Q: What does SevenNet-0 (machine-learned potential) give for Pd6AlSn2 in P-62m (remark: doubtful: it relaxed to a cell whose proportions differ from the given one's by over 8%)?
A: The second-order elastic constant C<sub>44</sub> is 30.64 GPa, the Poisson's ratio (Hill) is 0.416, the aggregate compressional wave velocity V<sub>P</sub> is 4.113 km/s, the polycrystalline shear wave velocity is 1.560 km/s and the elastic Debye temperature θ<sub>D</sub> is 207.1 K.